DFT results

* carbon (C) [No. 227], C knock-on, bonded to 4 C, 184-atom cell at 0 K, kicked along [-1 -0.52 -0.09], 43° from pointing at a bonded neighbour, on a line that passes 0.8 Å from the C atom 2.4 Å ahead, one trajectory after a recoil of 39.1 eV: HSE06 on r2SCAN geometries (remark: not checked against measurements) excess energy of the relaxed damaged cell over the undamaged cell 11.79 eV
* SiGe [No. 216], Ge knock-on, bonded to 4 Si, 144-atom cell at 0 K, kicked about 3° off [-1-1-1], 3° from pointing at a bonded neighbour, on a line that passes 0.1 Å from the Si atom 2.4 Å ahead, one trajectory after a recoil of 11.9 eV: r²SCAN (remark: not checked against measurements) excess energy of the relaxed damaged cell over the undamaged cell 7.41 eV
* aluminum(III) oxide (Al2O3), Al knock-on, corundum structure, bonded to 6 O, 190-atom cell at 0 K, kicked about 3° off the line of one of its bonds, away from that neighbour, 14° from pointing at a bonded neighbour, 61° from the c axis, on a line that passes 0.5 Å from the O atom 1.9 Å ahead: r2SCAN molecular dynamics (remark: not checked against measurements) stored energy E_stored of the relaxed displacement damage from a primary knock-on atom of 29.7 eV 11.45 eV
* MgO [Fm-3m], recoiling Mg atom, bonded to 6 O, 184-atom cell at 0 K, kicked about 3° off [111], 52° from pointing at a bonded neighbour, on a line that passes 0.2 Å from the O atom 3.6 Å ahead, one trajectory after a recoil of 67.5 eV: RPBE on r2SCAN geometries (remark: not checked against measurements) excess energy of the relaxed damaged cell over the undamaged cell 9.80 eV
* trisilicon tetranitride (Si3N4), N knock-on, β-Si3N4 structure, on a threefold axis, bonded to 3 Si, 182-atom cell at 0 K, kicked about 3° off [11-20], 22° from pointing at a bonded neighbour, on a line that passes 0.2 Å from the N atom 4.8 Å ahead, one trajectory after a recoil of 32.6 eV: PBEsol on r2SCAN geometries (remark: not checked against measurements) excess energy of the relaxed damaged cell over the undamaged cell 8.85 eV
* silicon(IV) oxide (SiO2), O knock-on, α-quartz structure, bonded to 2 Si, 180-atom cell at 0 K, kicked about 3° off [11-20], 22° from pointing at a bonded neighbour, on a line that passes 0.3 Å from the O atom 4.9 Å ahead, one trajectory after a recoil of 39.1 eV: r²SCAN (remark: not checked against measurements) excess energy of the relaxed damaged cell over the undamaged cell 5.89 eV
* hafnium(IV) oxide (HfO2), O knock-on, monoclinic baddeleyite structure, axes a < b < c, β = 99°, bonded to 4 Hf, 192-atom cell at 0 K, kicked along [0.17 -1 0.28], 30° from pointing at a bonded neighbour, on a line that passes 1.1 Å from the Hf atom 1.9 Å ahead, one trajectory after a recoil of 35.7 eV: r²SCAN (remark: not checked against measurements) excess energy of the relaxed damaged cell over the undamaged cell 5.56 eV
* germanium (Ge) [No. 227], Ge knock-on, bonded to 4 Ge, 144-atom cell at 0 K, kicked about 3° off [-1-1-1], 69° from pointing at a bonded neighbour, on a line that passes 2.1 Å from the Ge atom 4.2 Å ahead, one trajectory after a recoil of 9.95 eV: r²SCAN (remark: not checked against measurements) excess energy of the relaxed damaged cell over the undamaged cell 6.01 eV
* gallium monoarsenide (GaAs) [No. 216], As knock-on, bonded to 4 Ga, 144-atom cell at 0 K, kicked along [0.32 -0.48 1], 26° from pointing at a bonded neighbour, on a line that passes 1.1 Å from the Ga atom 2.2 Å ahead, one trajectory after a recoil of 17.2 eV: PBEsol on r2SCAN geometries (remark: not checked against measurements) excess energy of the relaxed damaged cell over the undamaged cell 4.46 eV
* carborundum (SiC) [No. 216], C knock-on, bonded to 4 Si, 184-atom cell at 0 K, kicked along [0.75 0.4 1], 54° from pointing at a bonded neighbour, on a line that passes 1.0 Å from the C atom 2.9 Å ahead, one trajectory after a recoil of 27.1 eV: PBEsol on r2SCAN geometries (remark: not checked against measurements; run without spin, though a magnetic state lies lower) excess energy of the relaxed damaged cell over the undamaged cell 10.52 eV
* AlN [P63mc], recoiling Al atom, wurtzite structure, bonded to 4 N, 192-atom cell at 0 K, kicked about 3° off the line of one of its bonds, towards that neighbour, 3° from pointing at a bonded neighbour, 108° from the c axis, on a line that passes 0.1 Å from the N atom 1.9 Å ahead, one trajectory after a recoil of 20.6 eV: HSE06 on r2SCAN geometries (remark: not checked against measurements) excess energy of the relaxed damaged cell over the undamaged cell 8.50 eV